| Crystal | Symmetry | Case | Theory | Remark | Result |
|---|---|---|---|---|---|
| Ba2CaMoO6 | Fm-3m | - | HSE06@PBE | - | calculated minimum vertical band gap 3.928 eV |
| W2MoS3Se3 | - | 2D sheet | HSE03 | doubtful | E_vac − E_VBM 5.63 eV |
| TaMoS4 | - | 2D sheet, strained +0.8% along both in-plane axes | WC | - | density of states N(E) averaged over approximately EF ± 0.2 eV 0.417 states/eV per atom |
| GeS (germanium(II) sulfide) | - | 2D sheet | PBE | - | E_vac − E_VBM 5.12 eV |
| MoSiC2 | No. 186 | - | LDA | - | bulk modulus 232 GPa |
| LaBiAl2O6 | No. 155 | (0001) plane strained biaxially by -4.5% | PBE | - | volume per atom 10.4 A^3/atom |
| TiTa | Cmmm | - | PBE | - | first-shell Ti bond distance (max.) 2.843 Å |
| BiSb3Se2Te3S | No. 8 | - | revPBE+D3(BJ) | - | volume per atom 28.3 A^3/atom |
| GaSb (gallium(III) antimonide) | - | 2D sheet | PBEsol | - | mean nearest-neighbour distance 2.750 Å; geometric thickness (center to center of the outermost atoms) 5.793 Å; lattice constant a 3.450 Å; average of the 6 shortest interatomic distances from the Ga site 2.750 Å |
| Rb5Cl3Br2 | Immm | -0.5% biaxial strain in the (001) plane | optB88-vdW | - | calculated minimum vertical band gap 4.429 eV |
| Cs2SnI6 | Fm-3m | +1% uniaxial strain along [001] | PET-OMAD-S+D3(BJ) (machine-learned potential) | - | lowest ω_opt(Γ) (< 0 if imaginary) 10.54 cm-1 |
| NbSTe | P-6m2 | P-6m2 order with 5% unlike pairs | r2SCAN | doubtful | density of states N(E) averaged over approximately EF ± 0.4 eV 0.741 states/eV per atom |